{"compound": "aqueous cleavage of the Si-O bond of SiF2-O in the ring SiF2O(SiH2O)3 (a cluster model of SiO2) by HF", "system": "associative pathway, 3 additional explicit waters, etchant concentration 1 mol/L", "method": "PBE0-D3(BJ)/SMD//B3LYP-D4", "remark": "this method missed its lab check; the change with temperature is unreliable", "per-bond log10 TST rate (rate in s⁻¹) for 1 M etchant at T = 80 °C": 3.3}
{"compound": "aqueous cleavage of the Si-H bond of Si(OH)-H on an edge of a ten-atom cage cut from silicon and capped with H, as on a (100) face (a cluster model of silicon) by water", "system": "in neat water with 3 additional explicit waters, associative route", "method": "PBE0-D3(BJ)/SMD//B3LYP-D4", "remark": "this method missed its lab check; the change with temperature is unreliable", "decadic logarithm of the Eyring–Polanyi rate per bond in s⁻¹ at 80 °C in neat water": -2.5, "decadic logarithm of the Eyring–Polanyi rate per bond in s⁻¹ at 160 °C in neat water": -1.4}
{"compound": "the aqueous cleavage of the Ge-Ge bond of GeH2(GeH3)-GeH3 (a cluster model of germanium) by HF with HCl", "system": "3 further explicit waters, etchant at 1 mol/L, its parts already together, direct path with no adduct", "method": "ωB97M-V/C-PCM//B3LYP-D4", "remark": "this method missed its lab check; the change with temperature is unreliable; ωB97M-V's barriers for Ge and SiGe are far above those from measured etch rates", "log10 of the Eyring rate constant per bond (s⁻¹) at 80 °C and 1 M preassociated etchant": -14.1}
{"compound": "the aqueous oxidation of the Si-Si bond of Si(SiH3)F2-SiH3 (a cluster model of silicon) by HOCl", "system": "3 further explicit waters, etchant at 1 mol/L, multistep oxidation", "method": "LC-ωPBE-D3(BJ)/SMD//B3LYP-D4", "remark": "this method missed its lab check; the change with temperature is unreliable", "per-bond log10 TST rate (rate in s⁻¹) for 1 M etchant at T = 80 °C": -0.6}
{"compound": "aqueous-phase Si–N bond breaking by H3PO4 in silicon nitride modeled by the Si(NH2)3-N(SiH3)2 cluster", "system": "associative pathway, 3 additional explicit waters, etchant concentration 1 mol/L", "method": "PBE0-D3(BJ)/SMD//B3LYP-D4", "remark": "this method missed its lab check; the change with temperature is unreliable; probably overstates the barrier, as another protonated group would leave first; ωB97M-V's Si-N barriers are far below those from measured etch rates", "per-bond log10 TST rate (rate in s⁻¹) for 1 M etchant at T = 80 °C": 3.2, "per-bond log10 TST rate (rate in s⁻¹) for 1 M etchant at T = 160 °C": 4.8}
{"compound": "H3PO4-facilitated reaction of water with Si(SiH3)2(OH)-SiH3 (a silicon cluster model) that breaks the Si–Si bond in aqueous solution", "system": "1 M etchant, +3 explicit H2O, direct reaction, no adduct formed", "method": "ωB97M-V/C-PCM//B3LYP-D4", "remark": "this method missed its lab check; the change with temperature is unreliable", "per-bond log10 TST rate (rate in s⁻¹) for 1 M etchant at T = 80 °C": -8.0, "per-bond log10 TST rate (rate in s⁻¹) for 1 M etchant at T = 160 °C": -6.1}
{"compound": "splitting of the germanium model compound GeHF2-GeH3 at the Ge-Ge bond by the HF2⁻ anion in water", "system": "associative pathway, 3 additional explicit waters, etchant concentration 1 mol/L", "method": "r2SCAN-D4/SMD//B3LYP-D4", "remark": "this method missed its lab check; the change with temperature is unreliable; B3LYP-D4 and ωB97M-V disagree, so the saddle may be misplaced; ωB97M-V's barriers for Ge and SiGe are far above those from measured etch rates", "per-bond log10 TST rate (rate in s⁻¹) for 1 M etchant at T = 80 °C": -5.7}
{"compound": "cleavage of the Si–F bond in Si(SiH3)3–F (a cluster model of halogen-etched silicon) by NH3 in aqueous solution", "system": "associative pathway, 3 additional explicit waters, etchant concentration 1 mol/L", "method": "r2SCAN-D4/SMD//B3LYP-D4", "remark": "this method missed its lab check; the change with temperature is unreliable", "per-bond log10 TST rate (rate in s⁻¹) for 1 M etchant at T = 80 °C": -0.2}
{"compound": "wet chemical oxidation of the Si-Si bond of Si(SiH3)F2-SiH3 (Si cluster model) with aqueous Cl2", "system": "3 extra explicit H2O, [etchant] = 1 M, multistep oxidation pathway", "method": "r2SCAN-D4/SMD//B3LYP-D4", "remark": "this method missed its lab check; the change with temperature is unreliable", "per-bond log10 TST rate (rate in s⁻¹) for 1 M etchant at T = 80 °C": 1.6}
{"compound": "aqueous B(OH)2-NHSiH3 + F⁻ reaction (B–N cleavage, SiBN cluster model)", "system": "associative pathway, 3 additional explicit waters, etchant concentration 1 mol/L", "method": "DLPNO-CCSD(T)/CBS//B3LYP-D4 plus ωB97M-V/SMD solvation", "remark": "this method missed its lab check; the change with temperature is unreliable", "per-bond log10 TST rate (rate in s⁻¹) for 1 M etchant at T = 80 °C": -0.5}
{"compound": "the aqueous cleavage of the Si-C bond of Si(OH)F2-CH3 (a cluster model of a low-k organosilicate) by water", "system": "3 further explicit waters, in pure water, associative path", "method": "r2SCAN-D4/SMD//B3LYP-D4", "remark": "this method missed its lab check; the change with temperature is unreliable", "decadic logarithm of the Eyring–Polanyi rate per bond in s⁻¹ at 80 °C in neat water": -10.1, "decadic logarithm of the Eyring–Polanyi rate per bond in s⁻¹ at 160 °C in neat water": -7.4}
{"compound": "aqueous-phase hydrolysis of the Si-O linkage by H3O⁺ in the Si(OH)3-OSiH3 cluster representing SiO2", "system": "1 further explicit water, etchant at 1 mol/L, associative path", "method": "PBE0-D3(BJ)/SMD//B3LYP-D4", "remark": "this method missed its lab check; the change with temperature is unreliable; with so few waters the separated reactants lie too high, so the etchant seems too reactive", "per-bond log10 TST rate (rate in s⁻¹) for 1 M etchant at T = 80 °C": -0.3, "per-bond log10 TST rate (rate in s⁻¹) for 1 M etchant at T = 160 °C": 0.7}